{"formula": "Cu2In2Sb", "sg": "No. 12", "case": "(1 0 0)-oriented surface, 17.2 Å thick film", "xc": "TASK", "work function [eV]": 3.95}
{"formula": "Cs2MgSnS4", "sg": "No. 121", "xc": "MACE-MPA-0 (machine-learned potential)", "second-order elastic constant C44 [GPa]": 6.90, "Poisson's ratio (Voigt–Reuss–Hill average)": 0.264, "polycrystalline P-wave velocity [km s⁻¹]": 2.990, "polycrystalline shear wave velocity [km s⁻¹]": 1.693, "Debye temperature from elastic constants [K]": 177.1}
{"formula": "LaNiO6At", "sg": "No. 149", "case": "substitutional Zr on the La site (Zr_{La}), 1/6 substitution", "xc": "r2SCAN", "computed largest energy gap near the Fermi level [eV]": 0.326, "computed energy gap between occupied and unoccupied states [eV]": 0.000}
{"formula": "Zr2Ti4MoN7", "sg": "No. 12", "xc": "PET-MAD-S 1.6 (machine-learned potential)", "volume per atom [Å3/atom]": 10.4}